Calculated properties

At the DFT-PBEsol level, Sc3Ru3BP2 [P-62m] shows a bulk modulus K of 191 GPa.
At the DFT (r2SCAN) level, MnCu2Ga3 [P4/mmm] shows a net spin moment of 0.55 μB/atom.
According to PET-OMat-S (machine-learned potential), Mn3Co5Ni2 [P4/mmm] (remark: not the ground state) has a shear modulus (VRH average) of 78.97 GPa, an isotropic Young's modulus in the Voigt–Reuss–Hill (VRH) scheme of 173.0 GPa, a single-crystal elastic constant C11 of 177.1 GPa, a single-crystal elastic constant C12 of -50.16 GPa, a single-crystal elastic constant C13 of 69.21 GPa and a single-crystal elastic constant C33 of 184.0 GPa.
According to DFT (LDA), Ni6In2SnSb [Pmm2] has an average DOS within approximately ±0.4 eV of the Fermi level of 0.614 states/eV per atom.
According to TM, the (100) Hf2RuSi2 surface [P4/mbm] (12.5 Å film) has a work function of 4.18 eV.
According to DFT (r2SCAN), the (110) surface of YPdAuIn [F-43m] (4.8 Å film) has a mean nearest-neighbour distance of 2.783 Å, a slab thickness between the outermost nuclei of 2.560 Å and a closest atom–atom distance of 2.691 Å.
According to DFT-PBEsol, the (10-10) Co3Si2 surface [P-3m1] (9.7 Å film) has a mean nearest-neighbour distance of 2.226 Å, a slab thickness between the outermost nuclei of 8.563 Å and a closest atom–atom distance of 2.154 Å.
At the MS-PBEl level, a (001) thin film of Ta3Mo4 (about 11 Å thick ({100} on the underlying cubic axes), with Nb for the outermost Mo) shows an average DOS within approximately ±0.2 eV of the Fermi level of 1.096 states/eV per atom.
According to DFT-PBEsol, A15 V3Pt [Pm-3n] has a ΔEf of -0.45 eV/atom.
According to DFT-PBEsol, W at the Cu position in copper(II) molybdate-III (1 in 4) (remark: not the ground state) has a lattice parameter a of 4.624 Å, a cell parameter along the b axis of 4.940 Å, a c of 5.702 Å, an average of the 4 shortest interatomic distances from the doping site of 1.922 Å and a ΔV_atom/V_atom of -1.209 %.
According to hybrid DFT (HSE06), the (001) surface of Ru4Ir4Ni [I4/mmm] (3.8 Å film) has a work function of 5.17 eV.
At the r2SCAN+SOC level, the (101) Sc2Sb surface [P4/nmm] (11.0 Å film) (remark: doubtful: it includes the strain energy of another functional's geometry) shows a surface energy per unit area of 1.54 J/m^2.
At the HSEsol level, the (100) surface of MnNi4Ge [C2/m] (3.7 Å film) (remark: doubtful) shows a work function of 3.87 eV.
At the DFT (r2SCAN) level, W at the Pt position (4-fold site) in diplatinum silicide (Pt2Si) [P31m] (1 in 18) shows an average DOS within approximately ±0.4 eV of the Fermi level of 0.332 states/eV per atom.
According to r2SCAN+D3(BJ)-ATM, the (11-20) surface of FrOsF6 [R-3] (8.1 Å film) (remark: doubtful: it includes the strain energy of another functional's geometry) has a surface energy per unit area of 0.14 J/m^2.
According to hybrid DFT (HSE06), Ga substituting for Ge in GeBiTe3 [P-1] (1 in 6) has a substitution energy of -0.93 eV.
According to hybrid DFT (HSE06), C at the N position in ordered Sr2NBr0.5I0.5 [R-3m] (1 in 8) (remark: doubtful: differences from other cells or methods may come from unequal k-meshes, smearings or other settings) has a max. atomic spin moment ms of 0.316 μB.
According to r2SCAN+rVV10, Sc at the Ti position in TiTa2Nb5C4 [P3m1] (1 in 4) (remark: doubtful: it includes the strain energy of another functional's geometry) has a substitution energy of 0.75 eV.
According to DFT-PBEsol, As at the S position (site 2 of 2) in ordered SrS0.8Se0.2 [C2/m] (1 in 12) has a net μ_spin per cell of 1 μB.
At the DFT (LDA) level, CuSn3O4 [I4mm] shows an average DOS within approximately ±0.4 eV of the Fermi level of 0.368 states/eV per atom and a max. atomic spin moment ms of 0.000 μB.
At the hybrid DFT (HSE06) level, the (100) Rh2Pt surface [Pnma] (10.8 Å film) shows a calculated VBM–CBM gap of 0.00 eV.
At the DFT-PBEsol level, a neutral As vacancy in Y6SiAs2Se3 [C2/m] (36-atom cell, from the pure elements) shows a defect formation enthalpy ΔHf of 3.72 eV.
At the hybrid DFT (HSE06) level, LaAlWO6 [P312] shows a ΔEf of -2.90 eV/atom.
According to hybrid DFT (HSE06), P at the Se position (6-fold site) in a sheet of Bi2Se2Te (1 in 14) (remark: doubtful) has a CBM depth below vacuum of 5.47 eV.
According to PET-OMAD-S (machine-learned potential), Sr4YTe5 [I4/m] has a single-crystal elastic constant C44 of 14.52 GPa, a VRH Poisson's ratio of 0.248, a polycrystalline longitudinal elastic wave velocity vl of 3.623 km s⁻¹, a vt (polycrystal) of 2.099 km s⁻¹ and an elastic Debye temperature θD of 214.1 K.
According to DFT (LDA), the (11-20) surface plane of germanium(II) sulfide (GeS) [R3m] (7.5 Å film) (remark: doubtful: it includes the strain energy of another functional's geometry) has a surface energy per unit area of 0.54 J/m^2.
According to HSE12s, SmScSi [I4/mmm] has a calculated VBM–CBM gap of 0.00 eV.
According to DFT (LDA), neutral antisite Mg on the Zn sublattice (site 2 of 5) in ordered Mg0.25Cd0.125Zn0.625O [R3m] (48-atom cell, from the pure elements) (remark: doubtful: it includes the strain energy of another functional's geometry) has a defect formation enthalpy ΔHf of -2.15 eV.
At the DFT-PBEsol level, LiMg3W2Pd18 [I4mm] shows a ΔEf of -0.32 eV/atom.
According to DFT-PBEsol, W at the Au position in L12 AuCu3 (1 in 8) has an average DOS within approximately ±0.4 eV of the Fermi level of 0.388 states/eV per atom.
At the hybrid DFT (HSE06) level, the (010) surface of Tl2Cu2HfSe4 [C2/m] (5.8 Å film) shows an E_vac − E_VBM of 4.90 eV.
According to TM, RuCo2Ni3Al6 [Pmm2] has a calculated VBM–CBM gap of 0.00 eV.